rhombohedral Fe2Co2Si in No. 166 (on the lattice of Fe2Co2Al) was studied in DFT-PBEsol, where its mean distance to the nearest neighbour equals 2.413 Å and its mean distance from the Si site to its 14 nearest neighbours equals 2.594 Å. ScNbInC in P-3m1 was studied in DFT-PBEsol (remark: without LO-TO splitting), where its highest zone-center phonon frequency equals 629 cm⁻¹. Within HISS, cubic NbMnFeGa in No. 215 is found to have a largest spin moment on one atom of 3.961 μB. Mg2Sn2Se3Te in Amm2 was studied in rVV10, where its density of states within about 0.2 eV of the Fermi level equals 0.038 states/eV per atom.